Computed values

Within DFT-r2SCAN, triclinic CaO5Si2 is found to have a √⟨u_a²⟩ of Ca at 298 K of 0.089 Å, a √⟨u_b²⟩ of Ca at 298 K of 0.069 Å, a r.m.s. amplitude of thermal vibration of Ca along the c-axis at T = 298 K of 0.072 Å, a √⟨u_a²⟩ of Si at 298 K of 0.061 Å, a √⟨u_b²⟩ of Si at 298 K of 0.053 Å and a r.m.s. amplitude of thermal vibration of Si along the c-axis at T = 298 K of 0.056 Å.
Within r2SCAN+rVV10, CdCsSe3Y [Cmcm] is found to have a √⟨u_a²⟩ of Cs at 298 K of 0.143 Å, a √⟨u_b²⟩ of Cs at 298 K of 0.132 Å, a r.m.s. amplitude of thermal vibration of Cs along the c-axis at T = 298 K of 0.186 Å, a √⟨u_a²⟩ of Y at 298 K of 0.092 Å, a √⟨u_b²⟩ of Y at 298 K of 0.125 Å and a r.m.s. amplitude of thermal vibration of Y along the c-axis at T = 298 K of 0.094 Å.
SrIrO4 [Pbcm] was studied in DFT-r2SCAN, where its √⟨u_a²⟩ of Sr at 298 K equals 0.088 Å, its √⟨u_b²⟩ of Sr at 298 K equals 0.078 Å, its r.m.s. amplitude of thermal vibration of Sr along the c-axis at T = 298 K equals 0.082 Å, its √⟨u_a²⟩ of Ir at 298 K equals 0.059 Å, its √⟨u_b²⟩ of Ir at 298 K equals 0.055 Å and its r.m.s. amplitude of thermal vibration of Ir along the c-axis at T = 298 K equals 0.053 Å.
Within r2SCAN+U, O6Ta2Ti [P42/mnm] is found to have a r.m.s. amplitude of thermal vibration of Ti along the c-axis at T = 298 K of 0.068 Å, a 298 K rms displacement ⟨u_⊥c²⟩^(1/2) of titanium atoms of 0.066 Å, a r.m.s. amplitude of thermal vibration of Ta along the c-axis at T = 298 K of 0.063 Å, a 298 K rms displacement ⟨u_⊥c²⟩^(1/2) of tantalum atoms of 0.068 Å, a r.m.s. amplitude of thermal vibration of O along the c-axis at T = 298 K of 0.074 Å and a 298 K rms displacement ⟨u_⊥c²⟩^(1/2) of oxygen atoms of 0.079 Å.
MnNiS4 [C2/m] was studied in r2SCAN+rVV10, where its √⟨u_a²⟩ of Ni at 298 K equals 0.099 Å, its √⟨u_b²⟩ of Ni at 298 K equals 0.073 Å, its r.m.s. amplitude of thermal vibration of Ni along the c-axis at T = 298 K equals 0.076 Å, its √⟨u_a²⟩ of Mn at 298 K equals 0.103 Å, its √⟨u_b²⟩ of Mn at 298 K equals 0.076 Å and its r.m.s. amplitude of thermal vibration of Mn along the c-axis at T = 298 K equals 0.083 Å.
Within DFT-r2SCAN, F6GeMg [R-3] is found to have a r.m.s. amplitude of thermal vibration of Mg along the c-axis at T = 298 K of 0.080 Å, a 298 K rms displacement ⟨u_⊥c²⟩^(1/2) of magnesium atoms of 0.084 Å, a r.m.s. amplitude of thermal vibration of Ge along the c-axis at T = 298 K of 0.070 Å, a 298 K rms displacement ⟨u_⊥c²⟩^(1/2) of germanium atoms of 0.074 Å, a r.m.s. amplitude of thermal vibration of F along the c-axis at T = 298 K of 0.106 Å and a 298 K rms displacement ⟨u_⊥c²⟩^(1/2) of fluorine atoms of 0.104 Å.
InRbTe2 [I4/mcm] was studied in r2SCAN+rVV10, where its r.m.s. amplitude of thermal vibration of Rb along the c-axis at T = 298 K equals 0.139 Å, its 298 K rms displacement ⟨u_⊥c²⟩^(1/2) of rubidium atoms equals 0.161 Å, its r.m.s. amplitude of thermal vibration of In along the c-axis at T = 298 K equals 0.107 Å, its 298 K rms displacement ⟨u_⊥c²⟩^(1/2) of indium atoms equals 0.147 Å, its r.m.s. amplitude of thermal vibration of Te along the c-axis at T = 298 K equals 0.125 Å and its 298 K rms displacement ⟨u_⊥c²⟩^(1/2) of tellurium atoms equals 0.135 Å.
AlO4Sr2 [I4/mmm] was studied in DFT-r2SCAN, where its r.m.s. amplitude of thermal vibration of Sr along the c-axis at T = 298 K equals 0.068 Å, its 298 K rms displacement ⟨u_⊥c²⟩^(1/2) of strontium atoms equals 0.078 Å, its r.m.s. amplitude of thermal vibration of Al along the c-axis at T = 298 K equals 0.072 Å, its 298 K rms displacement ⟨u_⊥c²⟩^(1/2) of aluminum atoms equals 0.062 Å, its r.m.s. amplitude of thermal vibration of O along the c-axis at T = 298 K equals 0.080 Å and its 298 K rms displacement ⟨u_⊥c²⟩^(1/2) of oxygen atoms equals 0.085 Å.
Within r2SCAN+U, CaLa2VO6 [P21/c] is found to have a √⟨u_a²⟩ of Ca at 298 K of 0.070 Å, a √⟨u_b²⟩ of Ca at 298 K of 0.072 Å, a r.m.s. amplitude of thermal vibration of Ca along the c-axis at T = 298 K of 0.073 Å, a √⟨u_a²⟩ of La at 298 K of 0.077 Å, a √⟨u_b²⟩ of La at 298 K of 0.077 Å and a r.m.s. amplitude of thermal vibration of La along the c-axis at T = 298 K of 0.079 Å.
atacamite (ClCu2H3O3) was studied in DFT-r2SCAN, where its √⟨u_a²⟩ of Cu at 298 K equals 0.096 Å, its √⟨u_b²⟩ of Cu at 298 K equals 0.092 Å, its r.m.s. amplitude of thermal vibration of Cu along the c-axis at T = 298 K equals 0.104 Å, its √⟨u_a²⟩ of O at 298 K equals 0.102 Å, its √⟨u_b²⟩ of O at 298 K equals 0.093 Å and its r.m.s. amplitude of thermal vibration of O along the c-axis at T = 298 K equals 0.112 Å.
Within r2SCAN+U, F6Mn2Sr [C2/m] is found to have a √⟨u_a²⟩ of Sr at 298 K of 0.158 Å, a √⟨u_b²⟩ of Sr at 298 K of 0.097 Å, a r.m.s. amplitude of thermal vibration of Sr along the c-axis at T = 298 K of 0.102 Å, a √⟨u_a²⟩ of Mn at 298 K of 0.110 Å, a √⟨u_b²⟩ of Mn at 298 K of 0.101 Å and a r.m.s. amplitude of thermal vibration of Mn along the c-axis at T = 298 K of 0.110 Å.
RbZr2(PO4)3 [R-3c] was studied in DFT-r2SCAN, where its r.m.s. amplitude of thermal vibration of O along the c-axis at T = 298 K equals 0.110 Å and its 298 K rms displacement ⟨u_⊥c²⟩^(1/2) of oxygen atoms equals 0.117 Å.
Within DFT-r2SCAN, BaZnO2 [Pnma] is found to have a √⟨u_a²⟩ of Ba at 298 K of 0.099 Å, a √⟨u_b²⟩ of Ba at 298 K of 0.082 Å, a r.m.s. amplitude of thermal vibration of Ba along the c-axis at T = 298 K of 0.096 Å, a √⟨u_a²⟩ of Zn at 298 K of 0.098 Å, a √⟨u_b²⟩ of Zn at 298 K of 0.096 Å and a r.m.s. amplitude of thermal vibration of Zn along the c-axis at T = 298 K of 0.093 Å.
BLaN2 [P-1] was studied in DFT-r2SCAN, where its √⟨u_a²⟩ of N at 298 K equals 0.081 Å, its √⟨u_b²⟩ of N at 298 K equals 0.098 Å and its r.m.s. amplitude of thermal vibration of N along the c-axis at T = 298 K equals 0.071 Å.
Within DFT-r2SCAN, C2CdK2O6 [R-3m] is found to have a r.m.s. amplitude of thermal vibration of K along the c-axis at T = 298 K of 0.157 Å, a 298 K rms displacement ⟨u_⊥c²⟩^(1/2) of potassium atoms of 0.115 Å, a r.m.s. amplitude of thermal vibration of Cd along the c-axis at T = 298 K of 0.117 Å, a 298 K rms displacement ⟨u_⊥c²⟩^(1/2) of cadmium atoms of 0.096 Å, a r.m.s. amplitude of thermal vibration of C along the c-axis at T = 298 K of 0.110 Å and a 298 K rms displacement ⟨u_⊥c²⟩^(1/2) of carbon atoms of 0.099 Å.
Within DFT-r2SCAN, MgSn2O5 [Cmcm] is found to have a √⟨u_a²⟩ of Mg at 298 K of 0.088 Å, a √⟨u_b²⟩ of Mg at 298 K of 0.074 Å, a r.m.s. amplitude of thermal vibration of Mg along the c-axis at T = 298 K of 0.067 Å, a √⟨u_a²⟩ of Sn at 298 K of 0.059 Å, a √⟨u_b²⟩ of Sn at 298 K of 0.060 Å and a r.m.s. amplitude of thermal vibration of Sn along the c-axis at T = 298 K of 0.059 Å.